Q: What does r2SCAN+rVV10 give for C7H12Cl3CuNO (P-1)?
A: The average Bader volume per N atom is 13.1 Å3, the average Bader volume per H atom is 5.1 Å3, the average Bader volume per Cu atom is 11.6 Å3, the average Bader volume per C atom is 9.9 Å3, the average Bader volume per O atom is 17.4 Å3 and the average Bader volume per Cl atom is 30.5 Å3.

Task: estimate the DFT-r2SCAN result for ScPd6Al (P4/mmm, tetragonal).
Answer: average Bader volume per Sc atom 9.8 Å3, average Bader volume per Pd atom 17.2 Å3 and average Bader volume per Al atom 7.5 Å3

Q: What does DFT-r2SCAN give for Na4PaPu3S8 (R-3m, rhombohedral)?
A: The average Bader volume per Na atom is 9.6 Å3, the average Bader volume per Pa atom is 20.5 Å3, the average Bader volume per Pu atom is 21.1 Å3 and the average Bader volume per S atom is 32.7 Å3.

Q: What does DFT-r2SCAN give for Al4C2SeS (I-4)?
A: The average Bader volume per Al atom is 5.2 Å3, the average Bader volume per C atom is 23.7 Å3, the average Bader volume per Se atom is 30.4 Å3 and the average Bader volume per S atom is 27.9 Å3.

Task: estimate the DFT-r2SCAN result for Y3Zr4 (P63/m, hexagonal).
Answer: average Bader volume per Y atom 20.5 Å3 and average Bader volume per Zr atom 31.9 Å3

Task: estimate the r2SCAN+rVV10 result for C13H19NO7 (P21, monoclinic).
Answer: average Bader volume per C atom 7.8 Å3, average Bader volume per H atom 5.3 Å3, average Bader volume per O atom 15.2 Å3 and average Bader volume per N atom 11.7 Å3

Q: What does DFT-r2SCAN give for MgPd4Cu (C2/m, monoclinic)?
A: The average Bader volume per Mg atom is 5.1 Å3, the average Bader volume per Pd atom is 17.5 Å3 and the average Bader volume per Cu atom is 11.8 Å3.

Task: estimate the DFT-r2SCAN result for NiAu6Zn5 (Immm, orthorhombic).
Answer: average Bader volume per Ni atom 11.3 Å3, average Bader volume per Au atom 19.4 Å3 and average Bader volume per Zn atom 11.1 Å3

Q: What does DFT-r2SCAN give for La2Pd3Si3 (Pmmn)?
A: The average Bader volume per La atom is 21.4 Å3, the average Bader volume per Pd atom is 20.7 Å3 and the average Bader volume per Si atom is 17.8 Å3.

Q: What does DFT-r2SCAN give for Ba3RhIn3 (C2/m, monoclinic)?
A: The average Bader volume per Ba atom is 32.2 Å3, the average Bader volume per Rh atom is 28.8 Å3 and the average Bader volume per In atom is 38.9 Å3.

Q: What does DFT-r2SCAN give for MgNi2Cu3 (P6/mmm)?
A: The average Bader volume per Mg atom is 6.3 Å3, the average Bader volume per Ni atom is 14.9 Å3 and the average Bader volume per Cu atom is 13.9 Å3.

Task: estimate the DFT-r2SCAN result for Y4P3Te (P63/mmc, hexagonal).
Answer: average Bader volume per Y atom 15.5 Å3, average Bader volume per P atom 31.3 Å3 and average Bader volume per Te atom 39.5 Å3

Q: What does DFT-r2SCAN give for ScZr2FeCu2Al3 (Amm2, orthorhombic)?
A: The average Bader volume per Sc atom is 11.4 Å3, the average Bader volume per Zr atom is 15.5 Å3, the average Bader volume per Fe atom is 24.8 Å3, the average Bader volume per Cu atom is 22.9 Å3 and the average Bader volume per Al atom is 12.0 Å3.

Q: What does DFT-r2SCAN give for Sc3RhZn8 (R3m, rhombohedral)?
A: The average Bader volume per Sc atom is 11.8 Å3, the average Bader volume per Rh atom is 21.5 Å3 and the average Bader volume per Zn atom is 16.2 Å3.

Q: What does DFT-r2SCAN give for Sc5Pt4Ge6 (Immm, orthorhombic)?
A: The average Bader volume per Sc atom is 11.3 Å3, the average Bader volume per Pt atom is 23.1 Å3 and the average Bader volume per Ge atom is 18.9 Å3.

Task: estimate the DFT-r2SCAN result for SrAm2(PO4)2 (R-3m).
Answer: average Bader volume per Sr atom 16.3 Å3, average Bader volume per Am atom 19.2 Å3, average Bader volume per P atom 2.7 Å3 and average Bader volume per O atom 13.5 Å3

Task: estimate the DFT-r2SCAN result for Ca3Ni8Ga (R3m, rhombohedral).
Answer: average Bader volume per Ca atom 12.0 Å3, average Bader volume per Ni atom 14.8 Å3 and average Bader volume per Ga atom 16.2 Å3

Task: estimate the r2SCAN+rVV10 result for LaCuSb2 (P4/nmm).
Answer: average Bader volume per La atom 22.6 Å3, average Bader volume per Cu atom 15.1 Å3 and average Bader volume per Sb atom 30.7 Å3

Q: What does DFT-r2SCAN give for Ba2Cu3VS6 (C2/c, monoclinic)?
A: The average Bader volume per Ba atom is 27.4 Å3, the average Bader volume per Cu atom is 12.8 Å3, the average Bader volume per V atom is 9.3 Å3 and the average Bader volume per S atom is 26.9 Å3.

Q: What does DFT-r2SCAN give for Y2MgAu3Zn4 (P-4m2, tetragonal)?
A: The average Bader volume per Y atom is 16.4 Å3, the average Bader volume per Mg atom is 6.2 Å3, the average Bader volume per Au atom is 27.7 Å3 and the average Bader volume per Zn atom is 17.6 Å3.

Q: What does r2SCAN+rVV10 give for C8H6CdCl2N4 (Cmcm, orthorhombic)?
A: The average Bader volume per Cd atom is 15.4 Å3, the average Bader volume per C atom is 10.6 Å3, the average Bader volume per N atom is 14.2 Å3, the average Bader volume per H atom is 5.0 Å3 and the average Bader volume per Cl atom is 30.1 Å3.

Q: What does DFT-r2SCAN give for LaRh3As (I4mm)?
A: The average Bader volume per La atom is 20.0 Å3, the average Bader volume per Rh atom is 18.4 Å3 and the average Bader volume per As atom is 15.9 Å3.

Q: What does r2SCAN+rVV10 give for C32H22CuN8O4S4 (P1, triclinic)?
A: The average Bader volume per Cu atom is 13.8 Å3, the average Bader volume per C atom is 10.1 Å3, the average Bader volume per O atom is 16.1 Å3, the average Bader volume per N atom is 15.5 Å3, the average Bader volume per H atom is 5.9 Å3 and the average Bader volume per S atom is 28.5 Å3.

Q: What does DFT-r2SCAN give for Ni3Bi2Se2 (R-3m, rhombohedral)?
A: The average Bader volume per Ni atom is 13.0 Å3, the average Bader volume per Bi atom is 24.6 Å3 and the average Bader volume per Se atom is 22.5 Å3.

Q: What does r2SCAN+rVV10 give for Ca6NiSb2 (P-62m)?
A: The average Bader volume per Ca atom is 17.0 Å3, the average Bader volume per Ni atom is 54.3 Å3 and the average Bader volume per Sb atom is 54.0 Å3.

Q: What does DFT-r2SCAN give for NpP2BrO8 (P-1, triclinic)?
A: The average Bader volume per Np atom is 15.5 Å3, the average Bader volume per P atom is 2.9 Å3, the average Bader volume per Br atom is 33.3 Å3 and the average Bader volume per O atom is 16.9 Å3.

Q: What does r2SCAN+rVV10 give for CsTl2ZrBr8 (P2/m)?
A: The average Bader volume per Cs atom is 39.1 Å3, the average Bader volume per Tl atom is 29.4 Å3, the average Bader volume per Zr atom is 12.6 Å3 and the average Bader volume per Br atom is 35.6 Å3.

Q: What does r2SCAN+U+rVV10 give for FeAuCl5 (P-1, triclinic)?
A: The average Bader volume per Fe atom is 11.3 Å3, the average Bader volume per Au atom is 22.6 Å3 and the average Bader volume per Cl atom is 29.8 Å3.

Q: What does r2SCAN+rVV10 give for RbTaCl6 (C2/c, monoclinic)?
A: The average Bader volume per Rb atom is 27.7 Å3, the average Bader volume per Ta atom is 10.7 Å3 and the average Bader volume per Cl atom is 29.2 Å3.

Task: estimate the r2SCAN+rVV10 result for AlC3NH8Cl2 (P-1, triclinic).
Answer: average Bader volume per N atom 12.7 Å3, average Bader volume per H atom 6.7 Å3, average Bader volume per Al atom 4.4 Å3, average Bader volume per C atom 8.9 Å3 and average Bader volume per Cl atom 34.3 Å3

Q: What does r2SCAN+rVV10 give for N2H4·H2O (P3121, trigonal)?
A: The average Bader volume per O atom is 19.0 Å3, the average Bader volume per N atom is 15.3 Å3 and the average Bader volume per H atom is 2.9 Å3.

Q: What does DFT-r2SCAN give for Mg4Au2Zn (R-3m, rhombohedral)?
A: The average Bader volume per Mg atom is 6.7 Å3, the average Bader volume per Au atom is 42.1 Å3 and the average Bader volume per Zn atom is 21.7 Å3.